Compound, Symmetry, Method, Remark, Magnetic moment [μB per atom]
Eu5Nb4MoO20 (europium niobium molybdenum oxide), #15, r2SCAN meta-GGA, the magnetic order is undecided, 1.0
H1 Mn1 O5 S1, #15, DFT (PBE), -, 0.0
2H-tungsten disulphide, #194, r2SCAN+rVV10, -, 0.0
Rb2MnCrO4 (rubidium manganese chromium oxide), #82, r2SCAN meta-GGA, -, 0.4
CsCl-type RhBe, -, DFT (PBE), -, 0.0
CaScAu2Si2 (calcium scandium gold silicide), #187, r2SCAN meta-GGA, -, 0.0
K3Fe5O10 (potassium iron oxide), #8, r2SCAN meta-GGA, -, 0.2
YFeSi (yttrium iron silicide), #129, DFT (PBEsol), -, 0.0
Sc2AlGe2 (scandium aluminum germanide), #127, DFT (PBE), -, 0.0
intermetallic HfPt2Zn, #225, r2SCAN meta-GGA, -, 0.0
KWO3 (potassium tungsten oxide), #221, DFT (PBE), -, 0.0
LaCuGe, P63/mmc, DFT (PBE), -, 0.0
LiMgAgSn, F-43m, r2SCAN meta-GGA, -, 0.0
zirconium monohydride (ZrH), #148, r2SCAN meta-GGA, -, 0.0
cuprous cyanide (CuCN), #186, HSE06 hybrid DFT, -, 0.0
intermetallic BaZn2, #74, DFT (PBEsol), -, 0.0
BaBi2O4, C2/m, r2SCAN+rVV10, -, 0.0
S4 Te3 Y4, #12, HSEsol, -, 0.0
Fe2 O5 P1, #109, r2SCAN meta-GGA, -, 0.0
intermetallic Ce2FeRu3, #166, r2SCAN meta-GGA, -, 0.0
cobalt monohydride (CoH), #225, r2SCAN meta-GGA, -, 0.0
Na2MnF4, Pbam, r2SCAN+U, the magnetic order is undecided, 0.0
Ba4CoFe3O11 (barium cobalt iron oxide), #107, r2SCAN meta-GGA, -, 0.0
thallium indium disulfide-II, #166, r2SCAN+rVV10, -, 0.0
NaAlS2, I-42d, r2SCAN+rVV10, -, 0.0
magnesium hexafluorozirconate (MgZrF6), #132, r2SCAN meta-GGA, -, 0.0
Bi2ScU3Te3 (bismuth scandium uranium telluride), #193, r2SCAN+rVV10, -, 1.1
Li2NiMoO4 (lithium nickel molybdenum oxide), #15, r2SCAN+U, -, 0.0
Li2V3O7 (lithium vanadium oxide), #1, r2SCAN+U, -, 0.2
NaMn2O4, C2/m, DFT (PBE), -, 0.4
LiI, F-43m, HSE06 hybrid DFT, -, 0.0
Co1 H1 Mn1 O4, #6, r2SCAN+U, -, 0.0